Calculated properties

With r2SCAN, we obtain for P incorporated on the O sublattice (PO) (3-fold site) in rhombohedral La2 O6 Pb1 Sn1 [R3] (1 out of 24) (remark: doubtful) a substitution energy E_sub of 4.85 eV.
Calculations on Zr incorporated on the Ru sublattice (ZrRu) in hexagonal B3 Ru2 [P63/mmc] (1 out of 16) with PBEsol yield a substitution energy E_sub of 1.17 eV.